{"compound": "Ca₂SrAsCl₃", "space_group": "P4/mmm", "method": "HSE06", "calculated E_g (direct) [eV]": 2.35, "calculated fundamental gap including spin–orbit effects [eV]": 2.33}
{"compound": "CdBeSi₂As₄", "space_group": "I-4", "method": "HSE06", "calculated E_g (direct) [eV]": 1.85, "calculated fundamental gap including spin–orbit effects [eV]": 1.71}
{"compound": "KAc2NpO6(O2)", "space_group": "P2/m", "method": "r²SCAN", "calculated E_g (direct) [eV]": 0.85, "calculated fundamental gap including spin–orbit effects [eV]": 0.77}
{"compound": "barium tantalum sulfide (BaTa₂S₆)", "space_group": "C2/m", "method": "r2SCAN+rVV10", "calculated E_g (direct) [eV]": 1.53, "calculated fundamental gap including spin–orbit effects [eV]": 1.44}
{"compound": "LuTeAt", "space_group": "Pmmn", "method": "HSE06", "calculated E_g (direct) [eV]": 1.97, "calculated fundamental gap including spin–orbit effects [eV]": 1.37, "calculated min. direct gap (incl. SOC) [eV]": 1.39}
{"compound": "YTlGeSe₃", "space_group": "P2₁/m", "method": "r2SCAN+rVV10", "calculated E_g (direct) [eV]": 1.37, "calculated fundamental gap including spin–orbit effects [eV]": 1.05}
{"compound": "tin(IV) fluoride", "space_group": "I4₁/amd", "method": "HSE06", "calculated E_g (direct) [eV]": 5.73, "calculated fundamental gap including spin–orbit effects [eV]": 5.73, "calculated min. direct gap (incl. SOC) [eV]": 5.73}
{"compound": "potassium lithium iron bromide (KLiFeBr₅)", "space_group": "C2/c", "method": "HSE06", "calculated E_g (direct) [eV]": 2.48}
{"compound": "iron americium iodide (FeAmI₆)", "space_group": "C2/m", "method": "HSE06", "calculated E_g (direct) [eV]": 0.98}
{"compound": "Ga₂CsP₅O₁₆", "space_group": "Pc", "method": "r²SCAN", "calculated E_g (direct) [eV]": 5.53}
{"compound": "MnLi₂GeSe₄", "space_group": "Pc", "method": "r²SCAN", "calculated E_g (direct) [eV]": 2.02}
{"compound": "francium lithium holmium bromide (Fr₂LiHoBr₆)", "space_group": "Fm-3m", "method": "HSE06", "remark": "4f levels left out", "calculated E_g (direct) [eV]": 5.45, "calculated fundamental gap including spin–orbit effects [eV]": 5.28, "calculated min. direct gap (incl. SOC) [eV]": 5.28}
{"compound": "RbPO3", "space_group": "P21/c", "method": "r²SCAN", "calculated E_g (direct) [eV]": 6.06}
{"compound": "silver cobalt vanadium sulfide (Ag₂CoV₂S₆)", "space_group": "C2/m", "method": "HSE06", "calculated E_g (direct) [eV]": 1.34}
{"compound": "gadolinium indium fluoride (GdInF₆)", "space_group": "Fm-3m", "method": "HSE06", "calculated E_g (direct) [eV]": 8.22}
{"compound": "TlAg2RuBr8", "space_group": "P2/m", "method": "HSE06", "calculated E_g (direct) [eV]": 1.02}
{"compound": "strontium yttrium protactinium nitride (Sr₂YPaN₄)", "space_group": "P2/m", "method": "HSE06", "calculated E_g (direct) [eV]": 1.91, "calculated fundamental gap including spin–orbit effects [eV]": 1.63, "calculated min. direct gap (incl. SOC) [eV]": 1.74}
{"compound": "TlSbAs₂O₈", "space_group": "P-3", "method": "HSE06", "calculated E_g (direct) [eV]": 4.55, "calculated fundamental gap including spin–orbit effects [eV]": 3.55, "calculated min. direct gap (incl. SOC) [eV]": 4.54}
{"compound": "YSc3Se6", "space_group": "P21/m", "method": "HSE06", "calculated E_g (direct) [eV]": 1.17, "calculated fundamental gap including spin–orbit effects [eV]": 1.11}
{"compound": "Hg₂RbS₂Br", "space_group": "P2₁/m", "method": "r2SCAN+rVV10", "calculated E_g (direct) [eV]": 2.97, "calculated fundamental gap including spin–orbit effects [eV]": 2.72}
{"compound": "C₁₆H₁₀F₂N₂", "space_group": "P2₁/c", "method": "HSE06", "calculated E_g (direct) [eV]": 3.66, "calculated fundamental gap including spin–orbit effects [eV]": 3.26}
{"compound": "CuMg2O3", "space_group": "C2/m", "method": "HSE06", "calculated E_g (direct) [eV]": 3.60}
{"compound": "Tl3Dy3HfS8", "space_group": "R-3m", "method": "HSE06", "remark": "4f levels left out", "calculated E_g (direct) [eV]": 1.75, "calculated fundamental gap including spin–orbit effects [eV]": 1.71, "calculated min. direct gap (incl. SOC) [eV]": 1.71}
{"compound": "potassium silver iron fluoride (K₃Ag₂FeF₉)", "space_group": "C2/m", "method": "HSE06", "calculated E_g (direct) [eV]": 0.71}
{"compound": "cerium copper bromide (CeCuBr₆)", "space_group": "C2/m", "method": "r2SCAN+rVV10", "calculated E_g (direct) [eV]": 0.73}
{"compound": "CoSnB₂O₆", "space_group": "R-3", "method": "HSE06", "calculated E_g (direct) [eV]": 4.72, "calculated fundamental gap including spin–orbit effects [eV]": 4.47}
{"compound": "Ti₃La₆O₅Se₉", "space_group": "C2/m", "method": "HSE06", "calculated E_g (direct) [eV]": 0.90}
{"compound": "copper iron vanadium oxide (CuFe₂V₃O₁₂)", "space_group": "P-1", "method": "HSE06", "calculated E_g (direct) [eV]": 1.90}
{"compound": "AlCeCO", "space_group": "R-3m", "method": "HSE06", "calculated E_g (direct) [eV]": 0.61}
{"compound": "PbTiO3-type VZnBi₂O₆", "method": "r2SCAN+U", "calculated E_g (direct) [eV]": 1.64, "calculated fundamental gap including spin–orbit effects [eV]": 1.24}
{"compound": "C₁₆H₉NO₆", "space_group": "Pc", "method": "HSE06", "calculated E_g (direct) [eV]": 2.71, "calculated fundamental gap including spin–orbit effects [eV]": 2.52}
{"compound": "dysprosium manganese oxide (Dy₅Mn₂O₁₂)", "space_group": "C2/m", "method": "HSE06", "remark": "4f levels left out", "calculated E_g (direct) [eV]": 0.17}